Calculated properties

hexagonal BaO3Pd in No. 186, (10-10) facet, 4.9 Å thick film / DFT-LDA (remark: doubtful: it includes the strain energy of another functional's geometry) / specific surface energy: 0.8 J/m²
orthorhombic AsCu3Te4 in No. 31, (110) facet, 10.9 Å thick film / BEEF-vdW / work function Φ: 5.3 eV
Rb2VF4 in I4/mmm, Cs substituting for Rb, 1 in 8 / DFT (PBEsol) / substitution energy: 0.0 eV
monoclinic Ag2Ba4N in No. 11, (010) facet, 11.5 Å thick film / r2SCAN meta-GGA (remark: doubtful: the cells may differ in a second way, such as a distortion that only some of them made, so their differences needn't come from the stated change) / specific surface energy: 0.3 J/m²
monoclinic F8MgSb2 in No. 12, atomically thin sheet, 1-layer slab / SCAN+rVV10 / calculated E_gap: 5.9 eV
RbCdCrCl6 in P312, Ti substituting for Cr, 1 in 6 / r2SCAN+rVV10 / net spin magnetic moment per cell: 16 μB / highest spin moment of any atom: 2.820 μB
tetragonal SSe2Te2Zn5 in No. 119, Sb_Zn (next to 4 Te), on 1 of 15 sublattice sites / r2SCAN meta-GGA / lattice constant a: 4.113 Å / lattice parameter c: 29.62 Å / average nearest-neighbor distance at the 4-coordinate dopant site: 2.961 Å / change in cell volume per atom: 3.208 %
TiTaRu2 in Cmmm, V substituting for Ti (site 2 of 2), 1 in 6 / r2SCAN meta-GGA / substitution energy: 1.4 eV
Co, (0001) film, about 10 Å thick, with Rh for the outermost Co / MS1 / D(E) averaged from about 0.2 eV below to about 0.2 eV above EF: 0.962 states/eV per atom / spin polarisation in the vicinity of the Fermi level: -6.42 % / highest spin moment of any atom: 1.866 μB
orthorhombic Ga2InP2Sb in No. 44, (010) facet, 4.1 Å thick film / mTASK / VBM depth below vacuum: 4.2 eV
La3PtTe2, (100) film, about 9 Å thick (on the ordered crystal's own axes) / HISS (remark: doubtful: this k-mesh is coarse for a metal) / work function Φ: 3.0 eV
monoclinic AlBa2Zn2 in No. 12, (010) facet, 9.9 Å thick film / DFT (PBEsol) / D(E) averaged from about 0.2 eV below to about 0.2 eV above EF: 0.770 states/eV per atom